r2SCAN+rVV10 run on C6H3N3O9 [P21] finished: computed band gap = 2.48 eV
HSE06 hybrid DFT run on Cs3NdTm2Se6 [C2/m] (remark: 4f levels left out) finished: computed band gap = 2.57 eV
HSE06 hybrid DFT run on Hf2VTe6 [C2/m] finished: computed band gap = 0.00 eV
r2SCAN meta-GGA run on PtBe12 [I4/mmm] finished: computed band gap = 0.00 eV
r2SCAN meta-GGA run on Sr2BiIrO6 [P21/c] finished: computed band gap = 0.00 eV
HSE06 hybrid DFT run on SrNi3Ti4O12 [Im-3] finished: computed band gap = 3.06 eV
r2SCAN meta-GGA run on Dy7Ir2Te2 [Imm2] (remark: 4f levels left out) finished: computed band gap = 0.00 eV
r2SCAN meta-GGA run on LaHfIr2Al [I-4m2] finished: computed band gap = 0.00 eV
HSE06 hybrid DFT run on Rb3Sr2RuO6 [C2/m] finished: computed band gap = 3.04 eV
r2SCAN meta-GGA run on Ca3CeNp2N6 [C2/m] finished: computed band gap = 0.40 eV
r2SCAN meta-GGA run on DyZn12 [I4/mmm] (remark: 4f levels left out) finished: computed band gap = 0.00 eV
r2SCAN meta-GGA run on V5P4 [I4/m] finished: computed band gap = 0.00 eV